Calculated properties

a mean-field microkinetic model on r²SCAN+rVV10//rev-vdW-DF2 (worse than guessing on published processes) gives an AB thermal ALD cycle for Cu on Cu(111) with A = Cu(P(CH3)3)(acac) and B = O2 (doses: 10 Pa for 2 s then 100 Pa for 10 s, with 5 s purges, acac: acetylacetonate) (remark: this model missed its lab check; the growth of metal is probably false, as such processes give oxides; the model has no sink for the precursor's carbon, so any that stays limits growth; saturation is unsure, as dense layers rebuild the surface; unlimited, CVD-like growth from an endless supply of gas, with solid C favoured) a net growth per cycle (GPC) of Cu at 100 °C of 2.2 atoms/nm², a net growth per cycle (GPC) of Cu at 300 °C of 85 atoms/nm² and a net growth per cycle (GPC) of Cu at 400 °C of 230 atoms/nm².